{"formula": "elementary step CoCl2* → CoCl* + Cl* on the Si-terminated (111) surface of CoSi2 at a preadsorbed Si coverage of 16.1 nm⁻²", "case": "periodic surface cell of 1.12 square nanometres", "xc": "r2SCAN+rVV10//rev-vdW-DF2", "remark": "this method puts whole depositions too far uphill; it may split as it lands", "ΔE of reaction with adsorbates at infinite separation [eV]": -0.18}
{"formula": "OH-terminated amorphous SiO2 (4.1 OH nm⁻²)", "case": "reaction O-H* + O-Ta(OEt)4* → (O)2Ta(OEt)3* + EtOH (later ligand exchange; following O-H* + Ta(OEt)5 → O-Ta(OEt)4* + EtOH; the grafted Ta is bonded to one O and one OH of the surface), computational cell spanning 1.45 nm^2", "xc": "RPBE//r2SCAN+rVV10", "remark": "not checked against measurements; one patch of a glass that a learned potential made", "reaction energy ΔE with the products at infinite separation [eV]": -0.18, "reaction energy to the separated products, at the best site found [eV]": -0.27, "reaction energy to the bound products, pre-desorption [eV]": 0.00, "volatile by-product desorption energy [eV]": -0.18}
{"formula": "Si-terminated HfSi(210) (axes b < c < a) step HfBr* + H* → Hf* + HBr*", "xc": "rev-vdW-DF2", "remark": "this method puts whole depositions too far uphill", "ΔE of reaction with adsorbates at infinite separation [eV]": 2.43}
{"formula": "reaction HI* + O* → OH* + I* on Al-terminated D023-ZrAl3(110)", "xc": "rev-vdW-DF2", "remark": "not checked against measurements", "ΔE of reaction with adsorbates at infinite separation [eV]": -1.40}
{"formula": "reaction Ir(cyclo[CCH2CH2CHCHCH2CH2CH])(Cp)* → Ir(Cp)* + cyclo[CCH2CH2CHCHCH2CH2CH]* on Ir(100)", "xc": "optB88-vdW//rev-vdW-DF2", "remark": "this method puts whole depositions too far uphill; an adsorbate's ring lies on the surface, and has nearly left its metal", "ΔE of reaction with adsorbates at infinite separation [eV]": -0.24}
{"formula": "the reaction Cu(Me-amd)* + H* → Cu* + HMe-amd* on Al/Cu-terminated η2-CuAl(001) (axes b < c < a)", "case": "HMe-amd: N,N'-dimethylacetamidine, Me-amd: N,N'-dimethylacetamidinate", "xc": "rev-vdW-DF2", "remark": "this method puts whole depositions too far uphill", "ΔE of reaction with adsorbates at infinite separation [eV]": 0.13}
{"formula": "Ge(100)-(2×1), with one H on each dimer atom", "case": "etch step (*Ge)GeBr3 + Br(g) → *Ge• + GeBr4(g) (Br• breaking the last Ge-Ge back bond; once the site has reacted with 2 HBr), 1.28 nm² cell", "xc": "HSE06-D3(BJ)//r2SCAN+rVV10", "remark": "not checked against measurements; a structure isn't fully relaxed; without the halogen atom's spin-orbit coupling", "reaction energy at infinite separation of both reactants and products [eV]": -0.58}
{"formula": "InN(0001) surface with spectator H adatoms away from the reaction site", "case": "reaction N2H4(g) + CH3* → N2H3* + CH4(g) (exchange with a surface group; the molecule's H atom bonds to the surface group's C atom, and the rest of the molecule stays on the surface) at a surface In atom, H-covered to 0.75 monolayer, next to an H-covered In, 1.30 nm² periodic surface cell", "xc": "HSE06-D3(BJ)//r2SCAN+rVV10", "remark": "not checked against measurements; its electronic state is in doubt", "E_rxn (separated products vs. separated reactants) [eV]": -0.40, "energy of desorption of the gaseous product [eV]": 0.14}
{"formula": "Si2H6(ads) → 2 SiH3(ads) on Rh(111) with 11.9 preadsorbed F atoms per nm²", "case": "periodic surface cell of 1.01 square nanometres", "xc": "r2SCAN+rVV10//rev-vdW-DF2", "remark": "not checked against measurements; an adsorbed state may be short-lived; it may split as it lands; the slab's lower magnetic state isn't used", "ΔE of reaction with adsorbates at infinite separation [eV]": 0.29}
{"formula": "reaction HfH(cyclo[CCHCHCHCH])Cp(NH)* → HfHCp(NH)* + cyclo[CCHCHCHCH]* on Hf/N-terminated HfN(100)", "xc": "r2SCAN+rVV10//rev-vdW-DF2", "remark": "this method puts whole depositions too far uphill", "ΔE of reaction with adsorbates at infinite separation [eV]": 0.62}
{"formula": "reaction HI* → H* + I* on Ru(0001) precovered with 0.6 cymene per nm²", "case": "1.59 nm² cell, cymene: p-cymene", "xc": "RPBE//rev-vdW-DF2", "remark": "not checked against measurements; an adsorbed state may be short-lived", "ΔE of reaction with adsorbates at infinite separation [eV]": -2.15}
{"formula": "clean hexagonal La2O3(0001) surface", "case": "etch step (*Br)3(*O)2(*OH)2La → the surface without it + LaBr3(g) (LaBr3 leaving; once the site has reacted with 3 HBr), in-plane supercell area: 1.20 nm2", "xc": "RPBE//r2SCAN+rVV10", "remark": "not checked against measurements; other bonds change too", "ΔE_rxn (to separated products) [eV]": 2.02}
{"formula": "Ni(CH2CHCH2)2* dissociation to Ni(CH2CHCH2)* and CH2CHCH2* on the Si-terminated NiSi2(111) surface at a precoverage of 15.6 Ni nm⁻²", "case": "periodic surface cell of 1.15 square nanometres", "xc": "RPBE//rev-vdW-DF2", "remark": "this method puts whole depositions too far uphill; an adsorbed state may be short-lived", "ΔE of reaction with adsorbates at infinite separation [eV]": -0.36}
{"formula": "OSG network (SiCOH) of composition Si30C10O55H30 with a third as many CH3 groups as silicon atoms", "case": "reaction Si-O + CH3OH → Si-OCH3 + H-O of one molecule with one Si-O bond, cleavage of one 1.63 Å bond chosen for a low-lying product, between an attacked Si bonded to 3 O and 1 C and a leaving O bridging 2 Si at an angle of 151°", "xc": "PBE0-D3(BJ) on r2SCAN+rVV10 geometries", "remark": "the same calculation in r2SCAN+rVV10 missed its lab check on reaction energies; the glass is a bond-switching model", "ΔrE relative to the infinitely separated molecule and glass, negative if exoergic [eV]": -0.78}
{"formula": "reaction cyclo[CH(SiCl2)CHCHCHCH]* → (Cp)* + SiCl2* on Si/Ti-terminated Ti5Si3(0001)", "xc": "optB88-vdW//rev-vdW-DF2", "remark": "not checked against measurements; the program warned about an electronic state", "ΔE of reaction with adsorbates at infinite separation [eV]": -1.31}
{"formula": "AlH(CH3)2* dissociating to Al(CH3)2* + H* on Al/Ni-terminated NiAl(110) at 3.0 Me-amd/nm²", "case": "1.64 nm² cell, Me-amd: N,N'-dimethylacetamidinate", "xc": "RPBE//rev-vdW-DF2", "remark": "this method puts whole depositions too far uphill", "ΔE of reaction with adsorbates at infinite separation [eV]": -0.80}